DFT results

r²SCAN+rVV10//rev-vdW-DF2 predicts that the reaction TiCpCl3* + SiCl3* → TiCpCl2* + SiCl4* on Si/Ti-terminated C54-TiSi2(131) (axes a < b < c) (remark: this method puts whole depositions too far uphill) has a ΔE of reaction with adsorbates at infinite separation of 0.84 eV.
r²SCAN+rVV10//rev-vdW-DF2 gives CH2CH(a) → C2H2(a) + H(a) on the Rh(100) facet (remark: not checked against measurements) a ΔE of reaction with adsorbates at infinite separation of -0.66 eV.
rev-vdW-DF2 predicts that the reaction CH* → C* + H* on Al-terminated D023-ZrAl3(110) (remark: not checked against measurements) has a ΔE of reaction with adsorbates at infinite separation of 0.66 eV.
rev-vdW-DF2//r²SCAN+rVV10 predicts that the reaction O-H* + Hf(NEtMe)4 → O-Hf(NEtMe)3* + HNEtMe (first ligand exchange) on hydroxylated monoclinic HfO2(-111), with 2.3 terminal OH, 2.3 bridging OH and 2.3 H2O per nm² (1.31 nm² cell) (remark: not checked against measurements) has a ΔE from infinitely separated reactants to infinitely separated products for the best of the sites tested of -1.96 eV and a reaction energy ΔE_r before product desorption, referenced to the separated reactants of -1.35 eV.